At the r2SCANh level, Y6BiS3 (space group P21/m) shows a density ρ of 5.42 g cm⁻³ and a decomposition energy ΔE_d (compound minus competing phases) of 70 meV atom⁻¹. At the r2SCAN level, Ba₁₂La₈Ti₈Nb₇SbO₆₀ (space group P3m1) shows a V/N of 13.4 Å³/atom. According to r2SCAN, Y5In2O2 (space group Imma) has a net magnetic moment μ of 0.00 Bohr magnetons per atom. At the r2SCAN level, hafnium titanium nitride (Hf₂TiN) (space group R3̄m) shows an E_f of -0.93 eV atom⁻¹. According to RPBE, Ti2ZnN (space group Cmcm) (remark: −1.41 eV on another face) has a ΔE_OH* (RPBE) of -0.737 eV. According to r2SCAN, hafnium carbide (Hf₆C₅) (space group C2/m) has a V/N of 13.7 Å³/atom. According to r2SCAN, Y4ZrN5 (space group Immm) has a bulk modulus B of 187 GPa. According to r2SCAN+rVV10, the (102) surface of Zn3BeSe4 (space group I-42m) has a γ_surf of 0.58 J m-2. According to r2SCAN, vysotskite (PdS) (space group P4₂/m) has a net magnetic moment μ of 0.00 Bohr magnetons per atom. According to r2SCAN+U, interstitial Br in BaLa8CoSi6O26 (space group P3) (remark: with the framework broken) has an interstitial bromine binding energy of -1.79 eV. At the r2SCAN level, scandium palladium silicide (ScPdSi) (space group Pnma) shows a V/N of 16.5 Å³/atom. At the r2SCAN level, PbGa2O5 (space group Cmcm) shows a net magnetic moment μ of 0.00 Bohr magnetons per atom.